First-principles data

compound & space group & method & remark & result \\
\hline
LiCr2NbVO8 & Cc, #9 & r²SCAN+U & the magnetic order is undecided & largest atomic moment 2.41 μB; magnetisation 0.00 T; lead of parallel spins over the best other order -20 meV per magnetic atom \\
Co7Ni2Al & P4/mmm, #123 & r2SCAN & the magnetic order is undecided & largest atomic moment 2.09 μB; magnetisation 0.00 T; size of the spin polarisation at Fermi level 0.00 %; lead of parallel spins over the best other order -3 meV per magnetic atom \\